Simulation summary

nickel monoaluminide (space group Pm-3m), Sc-on-Ni substitution / optB86b-vdW on r²SCAN geometries (remark: not checked against measurements) / defect formation energy of dissolved Sc, chemical potentials fixed by bulk Sc and bulk Ni 2.03 eV
Ca4Hf3O10 member of the Ruddlesden-Popper homologous series, film orientation: (001), biaxial strain: +2%, SG: P21/c, axes: ideal RP cell, a ≤ b, T: 0 K, single domain, constant strain / DFT (PBEsol) (remark: not checked against measurements; the Ruddlesden-Popper cell can't hold tilts that may lower it) / isotropic average of the static dielectric tensor 27.8 / static dielectric constant perpendicular to the film 21.3 / static dielectric constant ε0 in the a direction 31.2 / static dielectric constant along b 31.2 / zero-frequency relative permittivity for E ∥ c 21.2
Ru (space group P63/mmc), Ta-N pair (Ta on Ru's site and interstitial N), 96-site supercell, 4.29 Å apart, sharing 1 host neighbour, N beside 6 Ru / DFT (r2SCAN) (remark: not checked against measurements; may not be converged with the k-mesh) / binding energy (positive for attraction) -0.017 eV
interstitial O near the interface of HfO2/SiO2 on Si0.75Ge0.25(001) strained to Si, 0.0 Å into the Si0.75Ge0.25 from interface 1, the upper (001) face of Si0.75Ge0.25 against SiO2, bonded to 2 Si at charge 0, bonded to 2 Si at charge -2 / hybrid DFT (HSE06) (remark: one site in one model; the defect moves or rebonds away from this site) / total spin moment in charge state 0 0.00 μ_B / nearest-neighbor distance of the O atom, to Si, charge state 0 1.617 Å / IAO partial charge on O (charge state 0) -0.91 e
chlorine-passivated Si0.5Ge0.5(100)-2×1 surface with a single Cl bonded to every dimer atom, etch step (*Ge)2(*GeCl)SiCl + Cl2(g) → (*Ge)(*GeCl)SiCl2 + *GeCl (Cl2 breaking the Si-Ge back bond), site: Si, initial bonds: Cl 2.04 Å, Ge 2.38 Å, Ge 2.39 Å, Ge 2.46 Å, bond broken: 2.39 Å, cell area: 1.22 nm² / r²SCAN+rVV10 (remark: its k-points omit Γ, so the gap may be too wide; one random arrangement of the alloy) / energy of the highest occupied state of the initial slab, referenced to vacuum -6.30 eV / pre-reaction lowest unoccupied energy level of the slab with respect to vacuum -4.82 eV / slab HOMO energy vs. vacuum after reaction, with any gas-phase product removed -6.32 eV / lowest unoccupied energy level of the slab relative to vacuum after the reaction step and removal of any gaseous product -4.77 eV
carbon (space group Fd-3m), pair made of substitutional Mg and a C interstitial, charge -1, spin 1/2, about Cs symmetry, nucleus: C with 4 C at 1.38 to 1.55 Å, 1.38 Å from the atom with the most spin / DD-PBE0 on HSE06 geometries / ¹³C Fermi contact term a -23.6 MHz / axial component b of the carbon-13 hyperfine tensor (A∥ = a + 2b) -1.75 MHz / integrated spin magnetization in the atom's Voronoi volume 0.003 electrons
Al2O3 on Al0.25Ga0.75N(0001), Al atom (bonded to 4 O at 1.70 to 1.83 Å; 2.5 Å from the defect's centre; 4.5 Å into the amorphous Al2O3 from the interface at the Ga face (0001) of Al0.25Ga0.75N) at interstitial H (charge -1; 3.4 Å into the amorphous Al2O3 from the interface at the Ga face (0001) of Al0.25Ga0.75N) in a stack / HSE06 ΔSCF (remark: atoms' shifts narrowly missed their lab check; one small model of the interface; the glass has partly ordered; the frozen core made Al's shifts 12% off in test molecules) / Al 2p core-level shift relative to the same atom in the defect-free structure -0.16 eV
initially bare cubic TaN(100), after adsorbing 7.8 F per nm², removal of one surface atom as NF3(g), 0.77 nm² cell / rev-vdW-DF2//r²SCAN+rVV10 (remark: not checked against measurements; an upper bound; r2SCAN+rVV10's magnetism here may be an artefact; the starting surface has a lower form) / minimum removal energy over the sites sampled, any ligands coming from the surface 13.67 eV